Simulation summary

vitreous SrTiO3, reaction Ti-O + H2 → Ti-H + H-O of one molecule with one Ti-O bond, for one 1.99 Å bond taken as typical, with O (coordinated to 2 Ti and 2 Sr, at 86°, 97° and 101° to the bond) displaced from the attacked Ti (5-fold coordinated by O) | transition-state theory on r2SCAN+rVV10 (remark: not checked against measurements; a learned potential made the glass; other bonds change too; reducing the cations instead may be far more favourable; includes the molecule's move from another atom, where it may react more easily; rough, as the saddle's unstable mode wasn't resolved; no tunnelling or back reaction) | log10 prefactor (s⁻¹, incl. ZPE term, 25 °C): 13.3 | log10 prefactor (s⁻¹, incl. ZPE term, 400 °C): 13.0 | log10 prefactor (s⁻¹, incl. ZPE term, 900 °C): 12.8
Al(N(CH3)2)(Me-amd) adsorbed on Al/Cu-terminated θ-CuAl2(101), Me-amd: N,N'-dimethylacetamidinate | rev-vdW-DF2 | nearest-neighbour Al_ads–Cu_surf distance: 2.32 Å | shortest bond from adsorbate Al to surface Al: 2.85 Å | nearest-neighbour N_ads–Al_surf distance: 2.00 Å | longest Al-N bond length in the adsorbate: 1.97 Å | longest C-N bond length in the adsorbate: 1.48 Å | intramolecular Al–C bond length of the adsorbed species: 2.33 Å
clean rutile GeO2(110) slab, ordered monolayer of the phosphonic acid C12H27O3P (R-PO(OH)2 → RPO3H* + H*, R = dodecyl, H* on a surface anion), packing density 2.8 molecules/nm², 1 per supercell | optB88-vdW on rev-vdW-DF2 geometries (remark: not checked against measurements; sensitive to the slab's thickness) | average reaction energy per adsorbate (uncoated surface and gas as reference, negative = favourable): -4.36 eV
cubic silicon (Fd-3m), interstitial germanium atom at a 90° Shockley partial dislocation, Burgers vector 1/6⟨112⟩, line along ⟨110⟩, glide plane (111), core structure: glide set, with the single-period reconstruction, one defect per 15.4 Å of line | DFT-r2SCAN | d_NN(Ge), bulk, q = +2: 2.49 Å | Lowdin charge of Ge, bulk defect in charge state +2: 0.24 e
a free-standing (110) film of 8 cation layers cut from tetragonal (P42/nmc) ZrO2, indexed on a 3.6 × 3.6 × 5.2 Å cell, bare | r2SCAN+rVV10 (remark: not checked against measurements; it may have no barrier to the lower form; only metastable) | ΔE above the lowest-energy configuration found for the same film: 98 meV per cation
hydroxylated (111) surface of bixbyite-type In2O3, bearing 3.4 bridging OH groups per square nanometre, reaction O-SnBr3* + H2O → O-SnBr2(OH)* + HBr (co-reactant's ligand exchange; following O-H* + SnBr4 → O-SnBr3* + HBr; the grafted Sn is bonded to one O and one OH of the surface), 1.78 nm² supercell | HSE06-D3(BJ)//r2SCAN+rVV10 (remark: r2SCAN+rVV10 missed its lab check on barriers; a higher saddle may lie on the way; a lower path may exist; the barrier may be largely the molecule's release from another site) | energy barrier measured from the adsorbed state: 1.57 eV | apparent barrier referenced to separated reactants: 0.54 eV | reverse barrier from the adsorbed products: 0.08 eV | E_a,overall incl. desorption (largest energy increase from any state to a later one): 1.86 eV
monoclinic (P21/c) Hf0.5Zr0.5O2 with Al on 6.25% of the cation sites and F on 3.12% of the anion sites, stress-free, one quasi-random Hf15Zr15Al2O62F2 cell | DFT-PBEsol (remark: not checked against measurements) | ΔE vs. Pca2_1: -54.7 meV per formula unit
aluminum nitride, B-H pair (B(Al)–H(i)), charge 0, spin 1/2, about Cs symmetry, nucleus: Al with 4 N at 1.89 to 1.93 Å, 3.13 Å from the atom with the most spin, mean of 2 alike | PBEsol on HSE06 geometries (remark: this charge is never the stable one) | aluminum-27 nuclear quadrupole coupling eQV_zz/h: 1.91 MHz | atomic spin population (Voronoi partitioning): 0.014 electrons
am-Al2O3 with a surface F concentration of 7.2 at./nm², surface Al atom (bonded to F and 3 O, and to O of the adsorbate; 1.5 Å below the adsorbate-free surface's top heavy atom) beside intact adsorbed AlMe2(OiPr), coverage 0.90 × 10¹⁴ cm⁻² | HSE06 ΔSCF on r2SCAN+rVV10 geometries (remark: its lab check passed, but had no case like this; one small patch, and a learned potential made the glass; the surface is metastable, as it has a lower form; a bond of the surface opens) | Al 2p3/2 relative binding energy (substrate line set to zero): 0.40 eV
an O vacancy near the interface of SiO2 on GaN(1-100), 0.7 Å into the amorphous SiO2 from interface 1, total charge 0, reaction: the O vacancy + H2 → 2 H on its cations | HISS (remark: one path at one site in one model; an end point may not be fully relaxed; not checked against measurements) | energy at the top of the minimum-energy path relative to the unreacted neutral site and isolated H2: 2.19 eV
the reaction SiH4* → SiH3* + H* on Rh(111) precovered with 1.3 hfac per nm², 1.57 nm² cell, hfac: hexafluoroacetylacetonate | harmonic transition-state theory on r2SCAN+rVV10//rev-vdW-DF2 (remark: the same calculation in rev-vdW-DF2 missed its lab check on clean surfaces' barriers; no saddle, as the path falls straight to the products; the slab's lower magnetic state isn't used; further bonds break past the saddle) | log10(k_rev/s⁻¹) at 300 °C, per site at unit coverages: -13.8 | log10 of the probability of reaction per impinging gas molecule at 300 °C, provided the layer does not block it: -0.2
amorphous indium gallium zinc oxide with an atomic ratio of In:Ga:Zn = 5:1:6, Zn atom (bonded to 4 O; 3.45 Å from the defect) at an O vacancy with one H 2.7 Å away (charge -1; as H on metal; the missing O was bonded to 1 In and 3 Zn; the metals nearest to the vacant site are Zn at 1.6 Å, Zn at 1.8 Å, In at 2.0 Å, Zn at 2.2 Å and Zn at 3.1 Å) | HSE06 on r2SCAN geometries (remark: such values missed their lab check; a learned potential made the glass; it may ionize in a larger cell; metals trap two of the electrons, and in HSE06 such forms are almost never as stable as charge +1; the sign means little, as η is near 1) | ⁶⁷Zn NMR quadrupolar coupling parameter C_Q: -12.2 MHz
gas-phase ion-pair formation e⁻ + CoCp(CO)(thf) → Co(CO)(thf)⁺ + Cp⁻ + e⁻, thf: tetrahydrofuran | ωB97M-V//ωB97X-D3(BJ) (remark: not checked against measurements; the double hybrid and the other functionals disagree; a ground state's spin is unsure) | thermochemical onset at 0 K: 6.76 eV
cluster of 4 Re atoms on α-cristobalite SiO2(101) with 4.9 surface F per nm², lowest-energy 2D structure, lying flat | r2SCAN+rVV10 | shortest Re-Re internuclear distance in the cluster: 2.25 Å | closest contact with a surface F atom: 2.35 Å | Σq_Bader over the cluster atoms: 0.13 e | Hirshfeld net spin population N↑ − N↓ of the cluster: 2.0 μ_B | adhesion energy relative to the free cluster frozen in its supported geometry (positive = bound): 0.96 eV
HCOOH on an otherwise clean Ni(111) surface, intact molecule, surface coverage 1.20 nm^-2 | vdW-DF2 | shortest interfacial O-Ni bond, adsorbate O to substrate Ni: 2.12 Å
process HF + Si(OH)3(Ge(GeH3)3) → SiF(OH)3 + GeH(GeH3)3 in the aqueous phase, un-ionized molecules at 1 M in pure water, without explicit solvation | ωB97M-V/C-PCM//B3LYP-D4 (remark: checked against only a few measurements) | ΔG of reaction (25 °C): -139.8 kJ/mol
N vacancy close to the GaN(0001)/Al2SiO5 interface, 1.5 Å inside GaN from its Ga-polar (0001) interface with Al2SiO5 (interface 1), bonded to 4 Ga | DFT-HSE06 (remark: one site in one model; the defect moves or rebonds away from this site; this method missed its lab check) | +1/-1 trap level above the GaN valence band edge: 3.10 eV | CTL (+1/-1) depth below the GaN CBM: 0.11 eV | thermodynamic transition level ε(+1/-1) relative to the valence band maximum of amorphous Al2SiO5: 3.89 eV | trap depth below the conduction band of amorphous Al2SiO5, +1/-1 transition: 1.83 eV
pristine Ru(0001) slab, band of the bend of NH bonded to three Ru (mixed with the in-plane vibration of H bonded to three Ru; 2 modes per cell) at the reacting site after the step NH2* → NH* + H* (earlier: NH2 is adsorbed alone), 1.0 nm² surface cell | DFT-PBEsol (remark: such values missed their lab check in r2SCAN+rVV10; the product may have lower forms) | harmonic vibrational frequency (intensity-weighted average): 712 1/cm
monoclinic hafnium dioxide (P21/c), In-Ti pair (InHf–TiHf), charge 0, spin 1/2, about C1 symmetry, nucleus: In with 7 O at 2.10 to 2.40 Å, part of the defect, 2.34 Å from the atom with the most spin | DD-PBE0 on HSE06 geometries (remark: a lower, rearranged state exists; the isotropic part lacks core polarization) | ¹¹⁵In isotropic hyperfine constant: -36.5 MHz | ¹¹⁵In anisotropic HF coupling A_aniso (A∥ = A_iso + 2A_aniso): -0.93 MHz
an extra Mo atom in amorphous Y2Si2O7, charge +3, mean over cells' lowest sites | DFT-r2SCAN (remark: this method missed its lab check; a learned potential made the glass) | shortest interatomic distance from Mo: 2.06 Å
the reaction Si3H8* → SiH3SiH2* + SiH3* on Ni-terminated δ-Ni2Si(100) (axes b < a < c) precovered with 2.9 CH2CHCH2 per nm², 1.05 nm² cell | harmonic transition-state theory on r2SCAN+rVV10//rev-vdW-DF2 (remark: the same calculation in rev-vdW-DF2 missed its lab check on clean surfaces' barriers; the layer rearranges into a higher form than its reference, and a lower one may exist; an adsorbate has partly split; it may split as it lands) | 200 °C forward rate constant, log10(k/s⁻¹): 5.7 | 300 °C forward rate constant, log10(k/s⁻¹): 7.0 | 400 °C forward rate constant, log10(k/s⁻¹): 7.9
amorphous In-Zn oxide (In:Zn = 1:1), Zn atom (bonded to 5 O at 1.96 to 2.20 Å), defect-free, quenched sample 5 | HSE06 on r2SCAN geometries (remark: such values missed their lab check; a learned potential made the glass) | ⁶⁷Zn NMR quadrupolar coupling parameter C_Q: -15.7 MHz
the reaction AlI3* → AlI2* + I* on Al/Ni-terminated NiAl(110) precovered with 3.0 Me-amd per nm², 1.64 nm² cell, Me-amd: N,N'-dimethylacetamidinate | r2SCAN+rVV10//rev-vdW-DF2 (remark: the same calculation in rev-vdW-DF2 missed its lab check on clean surfaces' barriers; a pose with a barely broken bond is lower; an adsorbed state may be short-lived; it may split as it lands; no saddle, as the path falls straight to the products; the top lies below the separated reactants or products) | peak energy of the proposed reaction pathway with respect to the adsorbed reactant: -0.20 eV
Si3N4/Al0.25Ga0.75N system (polar Al0.25Ga0.75N orientations), Ga atom (bonded to 1 H at 1.55 Å and 3 N at 1.98 to 1.99 Å; bonded to the added H; 0.7 Å into the Al0.25Ga0.75N from the interface at the metal face (0001) of Al0.25Ga0.75N) at interstitial H (charge -1; 0.9 Å into the amorphous Si3N4 from the interface at the metal face (0001) of Al0.25Ga0.75N) in a stack | PBEsol ΔSCF on HSE06 geometries (remark: atoms' shifts narrowly missed their lab check; one small model of the interface; a bond of the stack has broken) | XPS binding-energy shift of Ga 2p from the same atom's defect-free value: -0.66 eV | initial-state component of the Ga 2p CLS vs. the same atom in the defect-free cell: -0.66 eV | final-state contribution to the Ga 2p core-level shift relative to the same atom without the defect: 0.00 eV
cristobalite-like GeSe2 (I-42d), Pt on Ge's site | DFT-HSE06 | minimum Pt–Se interatomic distance in charge state +1: 2.36 Å | displacement of Pt from the lattice site in charge state +1: 0.22 Å | minimum Pt–Se interatomic distance in charge state 0: 2.37 Å | displacement of Pt from the lattice site in charge state 0: 0.39 Å | minimum Pt–Se interatomic distance in charge state -1: 2.42 Å | displacement of Pt from the lattice site in charge state -1: 0.27 Å
conversion of adsorbed Ir(cod) and adsorbed O into adsorbed Ir(cyclo[CH2CH2CHCHCH2CHCHCH]) and adsorbed OH on iridium(100), cod: 1,5-cyclooctadiene | harmonic transition-state theory on rev-vdW-DF2 (remark: this method missed its lab check on barriers) | log10 of the forward rate coefficient in s⁻¹ per surface site at 200 °C, for unit coverages of the reactants: 3.1 | log10 of the forward rate coefficient in s⁻¹ per surface site at 300 °C, for unit coverages of the reactants: 4.8 | log10 of the forward rate coefficient in s⁻¹ per surface site at 400 °C, for unit coverages of the reactants: 6.0 | log10(k_rev/s⁻¹) at 300 °C, per site at unit coverages: 4.0
grain boundary diffusion of S in bcc Mo along the Σ5(310)[001] symmetric tilt boundary | DFT-PBEsol (remark: the same calculation in r2SCAN missed its lab check) | S interstitial(cy) migration barrier along [001]: 1.23 eV | S interstitial(cy) migration barrier along [1-30]: 1.23 eV
subsurface interstitial O under the Al/Rh-terminated RhAl(110) surface, 1.3 O atoms/nm², most stable site up to 2.15 Å deep | BEEF-vdW on rescaled rev-vdW-DF2 geometries (remark: the same calculation in rev-vdW-DF2 missed its lab check on pure metals) | absorption energy (O referenced to gas-phase H2O − H2, negative = exothermic): 2.69 eV | ΔE relative to on-surface O: 3.28 eV
[Ce(H2O)8]³⁺ + C6H8N3O2⁻ ⇌ [Ce(C6H8N3O2)(H2O)7]²⁺ + H2O in water, ligand, in any protonation state: L-histidinate | PBE0-D3(BJ)/SMD//B3LYP-D4 with no outer waters (remark: the same calculation in ωB97M-V/SMD missed its lab check; the method's mean absolute error on like measurements is 10.0 log units) | log K for binding at 25 °C: 10.5
the reaction CH3CH(CH3)CH3* → CH3C(CH3)CH3* + H* on Al/Ru-terminated RuAl(110) | harmonic transition-state theory on RPBE//rev-vdW-DF2 | log10(k_rev/s⁻¹) at 300 °C, per site at unit coverages: 8.8 | common logarithm of the reaction probability per molecule striking the surface from the gas at 300 °C: -14.2
zinc(II) oxide, vanadium substitutional on Zn, charge +1, spin 1, about C3v symmetry, nucleus: Zn with 4 O at 1.96 to 2.02 Å, 3.26 Å from the atom with the most spin, mean of 3 alike | DFT-HSE06 (remark: the isotropic part lacks core polarization) | isotropic part of the zinc-67 hyperfine coupling: 2.13 MHz | ⁶⁷Zn anisotropic hyperfine constant b (A∥ = a + 2b): 0.16 MHz
H2O2/HF oxidation of the Ge-Ge bond in GeH(GeH3)(OH)-GeH3, a cluster model of germanium, in water, 3 extra waters included explicitly, relative to the preassociated etchant at 1 M, multistep oxidation path | ωB97M-V/SMD//B3LYP-D4 (remark: this method missed its lab check) | Gibbs energy change ΔG for forming the prereaction complex from the separated reactants at 25 °C: 16.7 kJ/mol | ΔG of the adduct intermediate with respect to the separate reactants at 25 °C: 21.4 kJ/mol | free energy of the second transition state (Ge–O bond forming, Ge–Ge and O–O bonds breaking, hydrogen transfer) with respect to the isolated reactants at 25 °C: 134.8 kJ/mol | Gibbs energy ΔG of the post-reactive complex relative to the reactants at infinite separation (25 °C): -361.1 kJ/mol